Calculated properties

At the r²SCAN+rVV10 level, nickel substituting for iridium (Ni_{Ir}) in TaIrCo6 (P4/mmm, no. 123) (1/4 substitution) shows a DOS near EF (about ±0.4 eV) of 0.819 states/eV per atom, a spin polarization near EF of -57.05 %, a net spin magnetic moment per cell of 35.11 Bohr magnetons and a largest single-site spin moment (m_max) of 1.824 Bohr magnetons.

According to LDA, Rb2NaRuF6 (Fm-3m) has a DOS near EF (about ±0.4 eV) of 0.484 states/eV per atom, a spin polarization near EF of -71.37 % and a largest single-site spin moment (m_max) of 0.772 Bohr magnetons.

According to optB88-vdW, Au substituting for Ir in Y4RuIr (C2/c) (1 in 4) has a DOS near EF (about ±0.4 eV) of 0.913 states/eV per atom.

According to HISS, a neutral rhodium monovacancy (V_{Rh}) (site 1 of 3) in Sr2Rh4Sn3Sb (P-4m2, no. 115) (30 atoms/cell) has a DOS near EF (about ±0.4 eV) of 0.364 states/eV per atom.